First-principles data

When monoclinic PtPdSe4 in C2/m, No. 12 is calculated with r²SCAN+rVV10, the perceptual lightness L* is 80, the CIELAB a* is -1, the CIE 1976 b* coordinate is -3 and the CIELAB chroma C* is 3. When orthorhombic MnNb3 in Cmcm, No. 63 is calculated with r2SCAN, the atomic volume is 16.8 Å^3/atom. When tetragonal InCu2Pd5La2 in P4/mbm, No. 127 is calculated with r2SCAN, the average Bader volume of La is 20.0 Å3, the average Bader volume of Pd is 19.6 Å3, the average Bader volume of Cu is 12.6 Å3 and the average Bader volume of In is 19.4 Å3. When rhombohedral RhMn2N in R-3m, No. 166 is calculated with r2SCAN, the V_zz(N) is -1.02 ×10²¹ V/m², the EFG asymmetry (N) is 0.56, the size of the N NMR quadrupolar coupling C_Q is 0.504 MHz and the highest-frequency N NQR line is 0.448 MHz.